DFT results

With HSE06-D3(BJ)//r2SCAN+rVV10, we obtain for the reaction O-H* + Ru(EtCp)2 → O-Ru(EtCp)* + EtCpH (Ru(EtCp)2 = bis(ethylcyclopentadienyl)ruthenium) at a full inhibitor layer of tris(dimethylamino)(methyl)silane (bound by SiMe(NMe2)3 + H* → SiC5H15N2* + C2H7N; 0.7 per nm²) on methyl-terminated amorphous SiO2 with residual OH (2.8 Si-CH3 and 1.4 OH per nm²), a model of SiOCH (1.45 nm² cell) (remark: not checked against measurements; one patch of a glass that a learned potential made; the slab may have a lower form) an ETS relative to the separated reactants of 1.86 eV, a transition-state energy relative to the adsorbed state of 2.65 eV, a change in transition-state energy on inhibition, inhibited minus uninhibited, most favourable site on each surface of 0.62 eV, a reaction energy before product desorption, relative to the separated reactants of 1.17 eV and an overall reaction energy, separated reactants to separated products of 2.47 eV.